Calculated properties

## Si3N4 (amorphous, with F and NH, rearranged), one impact of a neutral 35 eV Ar atom, normal incidence at 0 K, aimed 0.1 Å off the highest Si, the path missing an F 0.6 Å above the top by 0.69 Å and an Si 0.8 Å below the top by 0.10 Å, z measured downward from the host's highest atom, negative above it
r2SCAN molecular dynamics results
remark: the total energy wasn't well conserved; one trajectory, not a mean; a learned potential made the glass
projectile KE after 1 fs: 35.01 eV
projectile KE after 6 fs: 34.85 eV
projectile KE after 11 fs: 33.02 eV
projectile KE after 16.5 fs: 22.74 eV
projectile KE after 17.7 fs: 19.54 eV
projectile KE after 23.9 fs: 11.82 eV